Calculated properties

bare tetragonal SrTiO3(001), TiO2-ended, ordered monolayer of the amine C6H7N (R-NH2 → RNH2*, R = phenyl), Γ = 3.3 molecules nm⁻², 1/cell by rev-vdW-DF2 → mean number of bonds to the surface 1 per molecule, bond length from the molecule's N to the surface's Ti 2.38 Å
4H-silicon carbide, Ruᵢ, 4H polytype, charge -1, spin 1/2, about C1 symmetry, nucleus: Si with 4 C at 1.86 to 2.00 Å and 1 Ru at 2.29 Å, 2.29 Å from the atom with the most spin by PBEsol on HSE06 geometries → net spin on the atom (in its Voronoi cell) 0.008 electrons
sapphire (aluminium oxide), Ga_{Al}-Hf_{Al}, charge 0, spin 1/2, about C3 symmetry, nucleus: O with 3 Al at 1.85 to 2.00 Å and 1 Ga at 1.87 Å, 1.87 Å from the atom with the most spin, mean of 3 alike by r2SCAN on HSE06 geometries (remark: this charge is never the stable one) → quadrupole coupling eQVzz/h of ¹⁷O 2.53 MHz, net spin on the atom (in its Voronoi cell) 0.028 electrons
amorphous In-Ga-Zn oxide (In:Ga:Zn = 2:3:1), O atom (bonded to 2 Ga and 1 Zn; to 1 In, 2 Ga and 1 Zn without the defect; 2.82 Å from the defect) at interstitial H (charge -1; as H on metal; nearest metals Ga at 1.6 Å, In at 1.9 Å, Ga at 2.9 Å, In at 3.3 Å and Ga at 3.4 Å) by r2SCAN (remark: such values missed their lab check; a learned potential made the glass; usually not the lowest form at this charge; includes a lasting rearrangement of the glass) → quadrupole coupling C_Q of ¹⁷O 4.07 MHz, field-gradient asymmetry η 0.25
wurtzite gallium(III) nitride, O_{N}-Hᵢ, total magnetic moment 1 μB for q = +1 and 0 μB for q = 0, metastable configuration at q = +1 by DD-r2SCAN (remark: one charge is never the lowest (negative U); the pair isn't bound at some charges) → mass-weighted displacement ΔQ between the charge states (+1/0) 2.25 amu^½ Å, largest displacement of an atom between the charge states (+1/0) 0.37 Å
the reaction OH* → H* + O* on Si-terminated tetragonal WSi2(112) precovered with 14.5 O per nm², 1.24 nm² cell by RPBE//rev-vdW-DF2 (remark: the surface itself rearranges; the layer rearranges into a higher form than its reference, and a lower one may exist; the layer has a lower arrangement that the search missed; the layer rearranges into a lower form than its reference; may include a further rebuilding of the surface) → activation barrier from the adsorbed reactant 2.25 eV
antipolar o-ZrO₂ (Pbca) with uncompensated V_O on 3.12% of O sites, pseudomorphic to the polar phase's (001) plane biaxially strained by 0%, adopting its own minimum-energy orientation, Zr₃₂O₆₂ cell by PBEsol (remark: not checked against measurements) → energy relative to the polar Pca21 film -13.9 meV per formula unit
bare Ru(0001), band of the symmetric Ru-O stretch of O bonded to C and three Ru (mixed with the motion of the slab's own bonds; skeletal bend at Ru bonded to O and 9 Ru; one mode per cell) at the reacting site before the step OMe* → H2C=O* + H* (earlier: OMe is adsorbed alone), 1.0 nm² cell by r2SCAN+rVV10 (remark: such values missed their lab check in r2SCAN+rVV10) → harmonic wavenumber 341 cm-1, harmonic wavenumber with D in place of H 326 cm-1
Si vacancy with added 4 H near the interface of SiO2 on the polar faces of 4H-SiC, distance from interface 1 0.7 Å, within 4H-SiC, (0001) Si-face in contact with SiO₂ by TASK (remark: one site in one model; shallow levels aren't counted) → stable charge across the gap of 4H-SiC 0.00 e
TiAlN₂ in I4₁/amd, Ar interstitial migration, at the energy minimum Ar displaces one N atom and sits on its lattice site by r2SCAN+rVV10 on rescaled r2SCAN geometries (remark: not checked against measurements; the small cell strains the interstitial, raising its energy; the small cell strains the saddle, raising its energy; by separate channels that join only at a higher energy) → migration barrier for diffusion within the (001) plane (without zero-point energy) 2.42 eV, migration barrier for diffusion within the (001) plane (with zero-point energy from r2SCAN) 2.41 eV
hydroxylated monoclinic HfO2(-111), with 2.3 terminal OH and 2.3 bridging OH per nm², gain peak (mostly the O-H stretch of hydrogen-bonded OH bonded to two Hf; the 2nd highest in wavenumber of 3 such) in the infrared difference spectrum (after less before, reacting groups only, field normal to the surface, 20 cm-1 line width) of the step O-H* + TaCl5 → O-TaCl4* + HCl, 1.3 nm² cell by r2SCAN+rVV10 (remark: not checked against measurements; the product may have lower forms) → infrared intensity gained (per cell, as that of one line of the same height) 15 km/mol
amorphous Ga-Zn oxide (Ga:Zn = 2:1), O atom (neighbours Ga at 1.82 Å (which has 4 O), Ga at 1.92 Å (5 O), Ga at 1.94 Å (4 O); 2.7 Å from the defect) at an O vacancy (charge 0; the missing O was bonded to 2 Ga and 1 Zn; nearest metals Zn at 1.5 Å, Ga at 1.6 Å, Ga at 1.8 Å, Ga at 3.1 Å and Ga at 3.3 Å) by HSE06 ΔSCF on r2SCAN geometries (remark: not checked against measurements; a learned potential made the glass) → core-level O 1s binding-energy shift (relative to its element's mean in the defect-free film) -0.08 eV